Task: estimate the HSE06 result for In substituting for Ni (6-fold site) in La2Ni2O5 in C2/c (1 in 8) (remark: doubtful).
Answer: calculated widest gap near the Fermi level 1.188 eV, calculated gap between filled and empty levels 1.188 eV, net spin moment of the cell 5 μB and largest spin moment on one atom 1.694 μB

Task: estimate the HSE06 result for a neutral In-on-P antisite in In5P2AsSb2 in Cm (30-atom cell).
Answer: calculated gap between filled and empty levels 0.000 eV

Q: What does optPBE-vdW give for the (001) surface of RhPt<sub>8</sub>Pd<sub>2</sub> in C2/m (17.8 Å film)?
A: The calculated band gap is 0.00 eV.

Q: What does PBEsol give for Pt<sub>4</sub>PdAu in P4/mmm?
A: The density of states within about 0.2 eV of the Fermi level is 1.461 states/eV per atom, the shear modulus (Hill average) is 60.73 GPa, the Young's modulus (Hill average) is 168.7 GPa, the elastic constant C11 is 361.4 GPa, the elastic constant C12 is 182.7 GPa and the elastic constant C13 is 221.2 GPa.